Simulation summary

According to r²SCAN+rVV10, a neutral Pb atom on Ge's site in (2×1) phase of H-covered Ge(001) (periodic surface cell, 1.28 nm²) has a mean length of the Pb atom's bonds to the host (in the sixth atomic layer) of 2.63 Å and a mean length of the Pb atom's bonds to the host (in the ninth atomic layer) of 2.63 Å.